the hafnium niobium oxide HfNb₃O₈ [C2/m] was studied in r2SCAN, where its average of the 6 shortest interatomic distances from the Nb site equals 2.051 Å.